DFT results

## Y2Cu2GeSn (11-20) surface [#156], t_film = 4.4 Å
HSE06 results
electron affinity (EA): 3.21 eV